{"formula": "Ag1 F6 Li1", "sg": "#163", "xc": "r²SCAN+rVV10", "cell volume per atom [Å^3/atom]": 13}
{"formula": "NbC/AlN/GaN heterostructure at −2.2% strain with 12 monolayers of AlN and In in atomic layer 3 of the channel", "xc": "DFT-PBEsol", "remark": "planes in order from the GaN", "sheet density [10¹²/cm²]": 21.6, "barrier height (mean) [eV]": 2.11, "smallest out-of-plane buckling of a nitride atomic layer [Å]": 0.60, "depth of the 2DEG in the channel [Å]": 5.74, "subband level spacing ΔE_sub [eV]": 1.16}
{"formula": "LiSrSF", "sg": "P4/nmm", "xc": "hybrid DFT (HSE06)", "theoretical minimum direct energy gap [eV]": 4.69}
{"formula": "F2 Te1 Th1", "sg": "#119", "xc": "r²SCAN+D4", "cell volume per atom [Å^3/atom]": 23}
{"formula": "Hf2 S6 Ti1 Tl1", "sg": "#189", "xc": "DFT (r2SCAN)", "cell volume per atom [Å^3/atom]": 24}
{"formula": "YPd2P2", "sg": "I4/mmm", "xc": "DFT (r2SCAN)", "cell volume per atom [Å^3/atom]": 16}
{"formula": "SnS:Na ([Na] = 10^18.6 cm⁻³, growth temperature 300 °C, anion share 0.9)", "xc": "VASP (PBEsol with hybrid band edges)", "remark": "an upper limit", "log10 of the compensating charge concentration in cm⁻³": 12}
{"formula": "CuGaS2:Zn ([Zn] = 10^18 cm⁻³, growth temperature 900 °C, anion share 1, Cu share 1)", "xc": "Our DFT code (r²SCAN)", "remark": "in holes, at the solubility limit", "base-10 logarithm of the doping limit per cm³": 21.18}